Calculated properties

rhombohedral iron tin lead oxide (FeSnPb$_{2}$O$_{6}$) (R3) was studied in rVV10 (remark: doubtful: the cell and its end members may not have kept one structure), where its formation energy referenced to the R$\bar{3}$ phases of FePbO$_{3}$ and SnPbO$_{3}$ equals 36.20 meV per atom.